Calculated properties

Calculations on Ta2SiC in No. 166 with vdW-DF (remark: doubtful: it includes the strain energy of another functional's geometry) yield an enthalpy of formation of -0.33 eV atom⁻¹. With PET-OMAD-S (machine-learned potential), we obtain for AgCd2AlSe4 in I-42m an enthalpy of formation of -0.57 eV atom⁻¹. Calculations on SrCdAgSn2 in No. 119 with r2SCAN+D3(BJ) yield an enthalpy of formation of -0.41 eV atom⁻¹. Calculations on YAg4In in No. 216 with GGA-PBEsol yield an enthalpy of formation of -0.27 eV atom⁻¹.